Calculated properties

At the G0W0@ωB97X-D3(BJ)//ωB97X-D3(BJ) level, gaseous BBr3(SMe2) (name: tribromo(dimethyl sulfide)boron) shows a binding energy of occupied level 7 (counted from the highest, with levels of like energy grouped) of 13.9 eV, a binding energy of occupied level 8 (counted from the highest, with levels of like energy grouped) of 14.3 eV, a binding energy of occupied level 9 (counted from the highest, with levels of like energy grouped) of 15.7 eV, a binding energy of occupied level 10 (counted from the highest, with levels of like energy grouped) of 16.1 eV, a binding energy of occupied level 11 (counted from the highest, with levels of like energy grouped) of 16.6 eV and a binding energy of occupied level 12 (counted from the highest, with levels of like energy grouped) of 17.3 eV.

According to G0W0@ωB97X-D3(BJ)//ωB97X-D3(BJ), gaseous TaCl5(C2H4) (name: pentachloro(ethylene)tantalum) (remark: not checked against measurements) has a binding energy of occupied level 7 (counted from the highest, with levels of like energy grouped) of 14.2 eV, a binding energy of occupied level 8 (counted from the highest, with levels of like energy grouped) of 14.8 eV, a binding energy of occupied level 9 (counted from the highest, with levels of like energy grouped) of 15.9 eV, a binding energy of occupied level 10 (counted from the highest, with levels of like energy grouped) of 17.4 eV, a binding energy of occupied level 11 (counted from the highest, with levels of like energy grouped) of 20.6 eV and a binding energy of occupied level 12 (counted from the highest, with levels of like energy grouped) of 24.6 eV.

At the G0W0@ωB97X-D3(BJ)//ωB97X-D3(BJ) level, gaseous TiCl2(OtBu) (name: (tert-butoxo)dichlorotitanium) (remark: not checked against measurements) shows a binding energy of occupied level 7 (counted from the highest, with levels of like energy grouped) of 12.5 eV, a binding energy of occupied level 8 (counted from the highest, with levels of like energy grouped) of 12.8 eV, a binding energy of occupied level 9 (counted from the highest, with levels of like energy grouped) of 12.9 eV, a binding energy of occupied level 10 (counted from the highest, with levels of like energy grouped) of 13.3 eV, a binding energy of occupied level 11 (counted from the highest, with levels of like energy grouped) of 13.7 eV and a binding energy of occupied level 12 (counted from the highest, with levels of like energy grouped) of 14.0 eV.

According to G0W0@ωB97X-D3(BJ)//ωB97X-D3(BJ), gaseous 1-C4F8 (name: octafluoro-1-butene) has a binding energy of occupied level 7 (counted from the highest, with levels of like energy grouped) of 17.3 eV, a binding energy of occupied level 8 (counted from the highest, with levels of like energy grouped) of 17.6 eV, a binding energy of occupied level 9 (counted from the highest, with levels of like energy grouped) of 19.4 eV, a binding energy of occupied level 10 (counted from the highest, with levels of like energy grouped) of 19.5 eV and a binding energy of occupied level 11 (counted from the highest, with levels of like energy grouped) of 19.9 eV.

At the G0W0@ωB97X-D3(BJ)//ωB97X-D3(BJ) level, gaseous Hnacnac (name: N,N'-dimethyl-2,4-pentanediimine (enamine)) shows a binding energy of occupied level 7 (counted from the highest, with levels of like energy grouped) of 13.6 eV, a binding energy of occupied level 8 (counted from the highest, with levels of like energy grouped) of 13.9 eV, a binding energy of occupied level 9 (counted from the highest, with levels of like energy grouped) of 14.3 eV, a binding energy of occupied level 10 (counted from the highest, with levels of like energy grouped) of 14.5 eV, a binding energy of occupied level 11 (counted from the highest, with levels of like energy grouped) of 14.7 eV and a binding energy of occupied level 12 (counted from the highest, with levels of like energy grouped) of 15.0 eV.

At the G0W0@ωB97X-D3(BJ)//ωB97X-D3(BJ) level, gaseous GeH3(NH2) (name: aminogermane) (remark: not checked against measurements) shows a binding energy of occupied level 7 (counted from the highest, with levels of like energy grouped) of 26.7 eV.

According to G0W0@ωB97X-D3(BJ)//ωB97X-D3(BJ), gaseous CoOBr2 (name: dibromooxocobalt) (remark: not checked against measurements) has a binding energy of occupied level 7 (counted from the highest, with levels of like energy grouped) of 11.6 eV, a binding energy of occupied level 8 (counted from the highest, with levels of like energy grouped) of 11.8 eV, a binding energy of occupied level 9 (counted from the highest, with levels of like energy grouped) of 12.3 eV, a binding energy of occupied level 10 (counted from the highest, with levels of like energy grouped) of 12.8 eV, a binding energy of occupied level 11 (counted from the highest, with levels of like energy grouped) of 12.9 eV and a binding energy of occupied level 12 (counted from the highest, with levels of like energy grouped) of 13.3 eV.

At the G0W0@ωB97X-D3(BJ)//ωB97X-D3(BJ) level, gaseous IrMe(CO)3 (name: tricarbonyl(methyl)iridium) (remark: not checked against measurements) shows a binding energy of occupied level 7 (counted from the highest, with levels of like energy grouped) of 13.6 eV, a binding energy of occupied level 8 (counted from the highest, with levels of like energy grouped) of 15.2 eV, a binding energy of occupied level 9 (counted from the highest, with levels of like energy grouped) of 16.0 eV, a binding energy of occupied level 10 (counted from the highest, with levels of like energy grouped) of 16.5 eV, a binding energy of occupied level 11 (counted from the highest, with levels of like energy grouped) of 16.8 eV and a binding energy of occupied level 12 (counted from the highest, with levels of like energy grouped) of 17.7 eV.

According to G0W0@ωB97X-D3(BJ)//ωB97X-D3(BJ), gaseous MoSF2 (name: difluorosulfidomolybdenum) (remark: not checked against measurements) has a binding energy of occupied level 7 (counted from the highest, with levels of like energy grouped) of 12.3 eV, a binding energy of occupied level 8 (counted from the highest, with levels of like energy grouped) of 14.8 eV, a binding energy of occupied level 9 (counted from the highest, with levels of like energy grouped) of 15.3 eV, a binding energy of occupied level 10 (counted from the highest, with levels of like energy grouped) of 15.6 eV, a binding energy of occupied level 11 (counted from the highest, with levels of like energy grouped) of 16.2 eV and a binding energy of occupied level 12 (counted from the highest, with levels of like energy grouped) of 21.4 eV.

According to G0W0@ωB97X-D3(BJ)//ωB97X-D3(BJ), gaseous SiClI3 (name: chlorotriiodosilane) has a binding energy of occupied level 7 (counted from the highest, with levels of like energy grouped) of 16.9 eV.

According to G0W0@ωB97X-D3(BJ)//ωB97X-D3(BJ), gaseous OsMe2 (name: dimethylosmium) (remark: not checked against measurements) has a binding energy of occupied level 7 (counted from the highest, with levels of like energy grouped) of 10.9 eV, a binding energy of occupied level 8 (counted from the highest, with levels of like energy grouped) of 11.3 eV, a binding energy of occupied level 9 (counted from the highest, with levels of like energy grouped) of 11.6 eV, a binding energy of occupied level 10 (counted from the highest, with levels of like energy grouped) of 14.2 eV, a binding energy of occupied level 11 (counted from the highest, with levels of like energy grouped) of 14.5 eV and a binding energy of occupied level 12 (counted from the highest, with levels of like energy grouped) of 22.1 eV.

At the G0W0@ωB97X-D3(BJ)//ωB97X-D3(BJ) level, gaseous SiCpF2 (name: (cyclopentadienyl)difluorosilicon) (remark: not checked against measurements) shows a binding energy of occupied level 7 (counted from the highest, with levels of like energy grouped) of 14.3 eV, a binding energy of occupied level 8 (counted from the highest, with levels of like energy grouped) of 14.8 eV, a binding energy of occupied level 9 (counted from the highest, with levels of like energy grouped) of 15.1 eV, a binding energy of occupied level 10 (counted from the highest, with levels of like energy grouped) of 15.4 eV, a binding energy of occupied level 11 (counted from the highest, with levels of like energy grouped) of 15.8 eV and a binding energy of occupied level 12 (counted from the highest, with levels of like energy grouped) of 16.3 eV.

At the G0W0@ωB97X-D3(BJ)//ωB97X-D3(BJ) level, gaseous SnBrI2 (name: bromodiiodotin) (remark: not checked against measurements) shows a binding energy of occupied level 7 (counted from the highest, with levels of like energy grouped) of 10.9 eV, a binding energy of occupied level 8 (counted from the highest, with levels of like energy grouped) of 11.2 eV, a binding energy of occupied level 9 (counted from the highest, with levels of like energy grouped) of 11.5 eV, a binding energy of occupied level 10 (counted from the highest, with levels of like energy grouped) of 11.8 eV, a binding energy of occupied level 11 (counted from the highest, with levels of like energy grouped) of 12.0 eV and a binding energy of occupied level 12 (counted from the highest, with levels of like energy grouped) of 12.1 eV.

According to G0W0@ωB97X-D3(BJ)//ωB97X-D3(BJ), gaseous SnMe2(iPr) (name: isopropyldimethyltin) (remark: not checked against measurements) has a binding energy of occupied level 7 (counted from the highest, with levels of like energy grouped) of 12.1 eV, a binding energy of occupied level 8 (counted from the highest, with levels of like energy grouped) of 13.6 eV, a binding energy of occupied level 9 (counted from the highest, with levels of like energy grouped) of 13.9 eV, a binding energy of occupied level 10 (counted from the highest, with levels of like energy grouped) of 14.1 eV, a binding energy of occupied level 11 (counted from the highest, with levels of like energy grouped) of 14.1 eV and a binding energy of occupied level 12 (counted from the highest, with levels of like energy grouped) of 15.2 eV.